Simulation summary

crystal	space group	system	method	electron effective mass m* [m_e]
zinc thiogallate	R-3m, #166	2D sheet, number of layers: 2	revPBE+D3(BJ)	0.19
Al2TeSe	P-6m2, #187	-	r2SCAN+D4	0.48
zincblende magnesium telluride	-	-	RPBE	0.18
Sc4MgZnO8 (scandium magnesium zinc oxide)	F-43m, #216	-	DFT-PBEsol	0.56